SevenNet-0 (machine-learned potential) run on Au5CoSn6 (P-3m1) finished: elastic stiffness c44 = 17.33 GPa
PET-MAD-S 1.6 (machine-learned potential) run on CuCNS (P6_3mc, no. 186) finished: frequency of the lowest Γ-point optical mode (negative values denote imaginary frequencies) = 31.25 1/cm
PET-OMAD-S (machine-learned potential) run on rock-salt PbSe (Fm-3m), +2% biaxial strain in the (111) plane finished: total energy per atom referenced to zero strain = 3.333 meV/atom, average of the two in-plane principal stresses (tension taken as positive) = 0.932 GPa
GGA-PBEsol run on Sc4N3F3 (C2, no. 5), -2% [100] uniaxial strain finished: electron effective mass = 1.99 m_0
LAK run on Pd2AuIn (Fm-3m) finished: N(E) within ~0.2 eV of E_F = 0.380 states/eV per atom, mean carrier speed at the Fermi energy = 9.250 10⁵ m/s
GW (G₀W₀@PBEsol) run on Ba2CaWS6 (I4/m, no. 87) finished: calculated lowest direct bandgap = 0.986 eV
TPSS run on Cd2SeTe (R-3m) finished: calculated energy gap = 0.00 eV
GGA-PBE run on α-GaPO4 (P3121), -1.2% biaxial strain in the (0001) plane finished: unit-cell parameter a = 4.950 Å, unit-cell parameter c = 11.32 Å, crystallographic density D_x = 3.415 g/cc, mean nearest-neighbour distance = 1.595 Å, shortest P–X distance (X in the first shell) = 1.547 Å, d_max from P to its first coordination shell = 1.547 Å [lab value: unstrained GaPO4 (P3121): density = 3570 kg/m³; unstrained GaPO4 (α-quartz homeotype, P3121): a = 4.901, c = 11.048 Å (single crystal, 298 K)]
HSE06@PBE run on polar orthorhombic HfO2 (Pca2_1, no. 29), -2.4% [010] uniaxial strain finished: calculated energy gap = 6.33 eV [lab value: unstrained HfO2 (monoclinic, P21/c): band gap = 5.7 eV]
r²SCAN run on B5P3AsSb (R3m, no. 160) (remark: doubtful: the gap is so narrow that the bands may be inverted) finished: electron effective mass = 0.33 m_0
GGA-PBEsol run on HfTaNb2N4 (R-3m) finished: calculated energy gap = 0.00 eV
PBE+D3 run on ordered AlAs0.75Sb0.25 (Amm2, no. 38) finished: formation enthalpy = -0.37 eV per atom
r²SCAN run on SnGe2SiO8 (Cmm2, no. 35) finished: calculated energy gap = 2.67 eV
LAK run on HfTa2C3 (C2/m, no. 12) (remark: doubtful: it includes the strain energy of another functional's geometry) finished: relative energy E_rel (reference: P2/m ordering) = -10.32 meV/atom
GGA-PBE run on Zr3NbTi4Si8 (Pmm2), +1.6% biaxial strain in the (010) plane finished: N(E) within ~0.4 eV of E_F = 0.598 states/eV per atom, total energy per atom referenced to zero strain = 3.132 meV/atom, average of the two in-plane principal stresses (tension taken as positive) = 2.040 GPa
DFT-LDA run on Cs2Pb2Cl3Br3 (Pmmm, no. 47), +2.4% axial strain along [010] at fixed cross-section finished: electron effective mass = 0.21 m_0
r²SCAN run on AlB2-type ScB2 (P6/mmm, no. 191) finished: frequency of the lowest Γ-point optical mode (negative values denote imaginary frequencies) = 418.5 1/cm
r2SCAN+D3(BJ) run on Cd2SnZnO4 (P4mm, no. 99) finished: calculated energy gap = 0.00 eV
MACE-MPA-0 (machine-learned potential) run on BiMn2VO7 (Cm), -2% biaxial strain in the (001) plane finished: atomic volume = 12.6 Å^3/atom
revPBE run on PbSrTi2O6 (Amm2, no. 38) finished: calculated energy gap = 2.13 eV [lab value: Pb0.5Sr0.5TiO3 (alloy): optical gap = 3.55 eV (film)]
GGA-PBE run on Nb2C (P-3m1, no. 164), biaxially strained by +2.4% in the (0001) plane, cell otherwise fixed finished: N(E) within ~0.2 eV of E_F = 0.495 states/eV per atom, total energy per atom referenced to zero strain = 25.67 meV/atom, average of the two in-plane principal stresses (tension taken as positive) = 11.63 GPa
GGA-PBEsol run on SrCaAl4Si4 (P2/m, no. 10), (001) biaxial strain, ε = -2% finished: calculated energy gap = 0.00 eV
EAM (force field) run on FeCoPtNi (Pmmm, no. 47) finished: atomic volume = 11.7 Å^3/atom
DFT-LDA run on V3S4 (C2/m, no. 12) finished: N(E) within ~0.2 eV of E_F = 0.669 states/eV per atom, near-E_F spin polarization = 3.31 %, largest local spin magnetic moment μ_spin = 1.179 μB